crystal & case & theory & remark & binding energy (positive if bound) relative to 2 separate atoms of interstitial H 7.3 Å into the bixbyite In2O3 (Fermi level at the VBM of bixbyite In2O3) [eV] & binding energy (positive if bound) relative to 2 separate atoms of interstitial H 7.3 Å into the bixbyite In2O3 (Fermi level at mid-gap of bixbyite In2O3) [eV] \\
\hline
an O vacancy with added 2 H near the interface of amorphous Al2O3 on bixbyite In2O3(001) & 7.3 Å into the bixbyite In2O3 from interface 1 & HSE06 & one site in one model; the passivant doesn't stay bonded at the defect; an unsure charge correction; not checked against measurements & -0.56 & -0.56 \\